First-principles data

orthorhombic Y3PdCu2 in Cmmm / r2SCAN / absolute value of eQV_zz/h at the copper nucleus 2.80 MHz / frequency of the uppermost Cu NQR line 1.46 MHz
tetragonal Ti4BBi2 in I4/mcm / r2SCAN / absolute value of eQV_zz/h at the boron nucleus 1.15 MHz / frequency of the uppermost B NQR line 0.574 MHz / bismuth electric field gradient (Vzz) -15.5 ×10²¹ V/m² / asymmetry parameter of the electric field gradient at Bi 0.13 / absolute value of eQV_zz/h at the bismuth nucleus 159 MHz / frequency of the uppermost Bi NQR line 26.4 MHz
tetragonal Mn2Fe2NiIrAl2 in P-4m2 / r2SCAN / absolute value of eQV_zz/h at the nickel nucleus 6.40 MHz / frequency of the uppermost Ni NQR line 3.41 MHz / aluminum electric field gradient (Vzz) 0.93 ×10²¹ V/m² / asymmetry parameter of the electric field gradient at Al 0.90 / absolute value of eQV_zz/h at the aluminum nucleus 3.28 MHz / frequency of the uppermost Al NQR line 0.883 MHz
orthorhombic SrZnOS in P212121 / r2SCAN / absolute value of eQV_zz/h at the zinc nucleus 10.5 MHz / frequency of the uppermost Zn NQR line 2.93 MHz / oxygen electric field gradient (Vzz) 6.73 ×10²¹ V/m² / asymmetry parameter of the electric field gradient at O 0.24 / absolute value of eQV_zz/h at the oxygen nucleus 4.16 MHz / frequency of the uppermost O NQR line 1.24 MHz
C16H19ClFN in P-1 / r²SCAN+rVV10 / absolute value of eQV_zz/h at the chlorine nucleus 5.80 MHz / frequency of the uppermost Cl NQR line 2.92 MHz / fluorine electric field gradient (Vzz) 28.3 ×10²¹ V/m² / asymmetry parameter of the electric field gradient at F 0.01
CsNa2BSe3 in Pmmn / r²SCAN+rVV10 / absolute value of eQV_zz/h at the sodium nucleus 1.66 MHz / frequency of the uppermost Na NQR line 0.829 MHz / boron electric field gradient (Vzz) 2.21 ×10²¹ V/m² / asymmetry parameter of the electric field gradient at B 0.06 / absolute value of eQV_zz/h at the boron nucleus 2.17 MHz / frequency of the uppermost B NQR line 1.09 MHz
tetragonal MgZrRh4Zn2 in P4/mmm / r2SCAN / absolute value of eQV_zz/h at the zirconium nucleus 0.189 MHz / frequency of the uppermost Zr NQR line 0.057 MHz / rhodium electric field gradient (Vzz) -2.55 ×10²¹ V/m² / asymmetry parameter of the electric field gradient at Rh 0.67
hexagonal BaZrZn4 in P6/mmm / r2SCAN / absolute value of eQV_zz/h at the zirconium nucleus 4.02 MHz / frequency of the uppermost Zr NQR line 1.21 MHz / zinc electric field gradient (Vzz) 6.06 ×10²¹ V/m² / asymmetry parameter of the electric field gradient at Zn 0.00 / absolute value of eQV_zz/h at the zinc nucleus 17.9 MHz / frequency of the uppermost Zn NQR line 5.36 MHz